At the PBEsol level, BaN₆ (barium diazide) (space group P6₃/m) (wavelength: 800, thickness: 10) shows a minimum plasma energy over polarizations of 0.84 eV, a ratio of the two largest principal plasma energies (smaller/larger) of 0.46, a transparency bandwidth above the lowest plasmon energy of 0.04 eV, a 800 nm reflectivity of 24 %, a localized surface plasmon resonance quality factor −ε_1/ε_2 at 800 nm of 0.00 and a lightness in CIE L*a*b* colour space of 89.